Calculated properties

Within r2SCAN, Cd₂HgSTe₂ (Cm) is found to have a mean first-shell distance ⟨R⟩ for the Hg site of 2.588 Å.
Within r2SCAN, ordered SrHg₂Al₀.₅In₀.₅Si (C2) is found to have a mean first-shell distance ⟨R⟩ for the Hg site of 2.817 Å.
Cd₂Hg₄SOTe₄ (C2) was studied in r2SCAN, where its mean first-shell distance ⟨R⟩ for the Hg site equals 2.732 Å.